Q: What does r²SCAN give for a (101) slab of Ga4Rh5Fe (space group P4/mmm, No. 123) (t_film = 11.7 Å)?
A: The specific surface energy is 2.17 J m⁻².

Task: estimate the PET-OMAD-S (machine-learned potential) result for neutral In on the Rh site (In_Rh) in In4Pd2Rh (space group I4/mmm, No. 139) (pure-element reservoirs, 28-atom supercell).
Answer: energy of formation 2.04 eV

Task: estimate the rVV10 result for SbAsTe3 (space group C2/m, No. 12).
Answer: formation energy -0.04 eV per atom

Task: estimate the rVV10 result for P substituting for Se (site 4 of 4) in Ga3Se2S (space group P3m1) (1 in 12) (remark: doubtful).
Answer: net spin magnetisation per cell 0.250 μ_B and largest on-site spin moment 0.061 μ_B

Q: What does optPBE-vdW give for Mo2C (space group Pbcn)?
A: The DOS near E_F (about ±0.4 eV) is 0.601 states/eV per atom.

Q: What does HSE06 give for Pb5Sn3Ca4Eu2 (space group C2, No. 5)?
A: The magnetization M is 1.01 Bohr magnetons per atom.

Task: estimate the GGA-PBEsol result for Al8Pt3Ru5 (space group Pm-3m, No. 221).
Answer: Poisson's ratio (Hill) 0.266, longitudinal acoustic velocity (polycrystalline average) 6.151 km/s, transverse acoustic velocity v_T in polycrystalline form 3.476 km/s and Debye temperature (elastic) 484.9 K

Q: What does r²SCAN give for the (100) surface of MnCo5Ga2 (space group I4/mmm) (4.0 Å film)?
A: The specific surface energy is 1.75 J m⁻².

Q: What does r²SCAN give for Pt-site Co (Co_Pt) in PtBa2LiO6 (space group Fm-3m, No. 225) (1 of 4 replaced)?
A: The lattice parameter along the a axis is 8.081 angstrom, the mean dopant-site bond length (CN = 6) is 1.831 angstrom and the relative change in mean atomic volume is -0.344 %.

Q: What does GGA-PBEsol give for neutral Bi on the Pt site (Bi_Pt) in BiSnPt2 (space group P-6m2, No. 187) (pure-element reservoirs, 32-atom supercell)?
A: The energy of formation is 2.53 eV.

Q: What does PET-OMat-S (machine-learned potential) give for Zn3Pt2Pd2Mn (space group Pmmm, No. 47)?
A: The G_H is 56.29 GPa, the polycrystalline Young's modulus (Hill) is 150.2 GPa, the Γ-point frequency of the computational cell's topmost phonon branch is 215.2 cm^-1, the E_mix (ref. MnPd4Zn3 and MnPt4Zn3, both Pmmm) is -2.430 meV/atom, the Poisson's ratio (Hill) is 0.335 and the longitudinal acoustic velocity (polycrystalline average) is 4.330 km/s.

Task: estimate the r²SCAN result for CdSnZn2Te4 (space group C2/m).
Answer: separation of the closest pair of atoms 2.867 angstrom

Task: estimate the r²SCAN result for a neutral missing Ru atom (v_Ru) (next to 3 Hf and 5 Sc) in Ru3HfSc2 (space group P-3m1, No. 164) (supercell size: 36 atoms).
Answer: average outward displacement of the defect's nearest neighbors 0.002 angstrom and displacement d_max of the most displaced host atom 0.037 angstrom

Q: What does r²SCAN give for B-site Co (Co_B) in chalcopyrite CuBS2 (1 of 10 replaced)?
A: The lattice parameter along the a axis is 5.004 angstrom, the lattice parameter c is 9.197 angstrom, the mean dopant-site bond length (CN = 4) is 2.189 angstrom and the relative change in mean atomic volume is 2.379 %.

Task: estimate the PET-OMat-S (machine-learned potential) result for Sn4PdNi7Hf4 (space group P-43m, No. 215).
Answer: formation energy -0.51 eV per atom

Q: What does MACE-MPA-0 (machine-learned potential) give for a (10-10) slab of Cd2Yb (space group P6_3/mmc, No. 194) (t_film = 10.2 Å)?
A: The specific surface energy is 0.57 J m⁻².

Q: What does r2SCAN+rVV10 give for a (0001) slab of Mn2MgF6 (space group R-3, No. 148) (t_film = 15.2 Å)?
A: The largest on-site spin moment is 4.404 μ_B.

Q: What does HSE12 give for wurtzite-derived ZnSiN2?
A: The computed widest DOS gap near the Fermi level E_F is 5.282 eV and the computed HOMO-LUMO energy gap ΔE_HL is 5.282 eV.

Q: What does HSE06 give for As substituting for P (site 1 of 2) in Sr3Al2P4 (space group C2/c) (1 in 16)?
A: The computed widest DOS gap near the Fermi level E_F is 1.974 eV and the computed HOMO-LUMO energy gap ΔE_HL is 1.974 eV.

Q: What does r2SCAN+SOC give for the neutral In self-interstitial (In_i) in ordered In0.75Ga0.25P (space group I-42m, No. 121) (pure-element reservoirs, 32-atom supercell) (remark: doubtful: it includes the strain energy of another functional's geometry)?
A: The energy of formation is 3.88 eV.

Q: What does AM05 give for the neutral B interstitial (B_i) in Sn4As3S (space group Cmmm, No. 65) (pure-element reservoirs, 32-atom supercell) (remark: doubtful: it includes the strain energy of another functional's geometry)?
A: The energy of formation is 1.48 eV.

Task: estimate the r²SCAN result for Ag3Cu3Sc4 (space group Amm2, No. 38).
Answer: volume 17.5 Å³/atom

Q: What does GGA-PBEsol give for a (100) slab of AlZn2CaSi (space group I-4m2, No. 119) (t_film = 4.0 Å)?
A: The specific surface energy is 1.04 J m⁻².

Q: What does r²SCAN give for F-site Cl (Cl_F) in RhFrF6 (space group R-3, No. 148) (1 of 18 replaced)?
A: The substitutional energy is 1.57 eV.

Task: estimate the HSE06 result for a (010) slab of AgCoLa2 (space group P2_1/m, No. 11) (t_film = 4.5 Å).
Answer: workfunction 2.58 eV

Task: estimate the PET-MAD-S 1.6 (machine-learned potential) result for Zr2ScP (space group Cmcm, No. 63).
Answer: K_0 87 GPa

Task: estimate the r2SCAN+D3(BJ) result for Hg-site Sb (Sb_Hg) in Zn5Hg2Se7 (space group Imm2, No. 44) (1 of 4 replaced) (remark: doubtful: it includes the strain energy of another functional's geometry).
Answer: substitutional energy 1.96 eV

Q: What does LDA give for a neutral missing Sn atom (v_Sn) in SnMoTi (space group I4/mmm, No. 139) (pure-element reservoirs, 30-atom supercell) (remark: doubtful: it includes the strain energy of another functional's geometry)?
A: The energy of formation is 1.96 eV.

Task: estimate the optPBE-vdW result for a (100) slab of W2Ta (space group C2/m, No. 12) (t_film = 9.6 Å) (remark: doubtful: it includes the strain energy of another functional's geometry).
Answer: specific surface energy 3.78 J m⁻²

Task: estimate the GGA-PBEsol result for Co12Ni3Pd (space group P-6m2).
Answer: volume 10.7 Å³/atom

Q: What does r²SCAN give for a neutral missing Ba atom (v_Ba) (next to 4 Br and 2 Ge) in Ba4GeBr4 (space group C2/m, No. 12) (supercell size: 27 atoms)?
A: The average outward displacement of the defect's nearest neighbors is 0.210 angstrom and the displacement d_max of the most displaced host atom is 0.488 angstrom.

Q: What does WC give for Pt substituting for Ti in AlB2-type TiB2 (space group P6/mmm) (1 in 8)?
A: The DOS near E_F (about ±0.4 eV) is 0.206 states/eV per atom.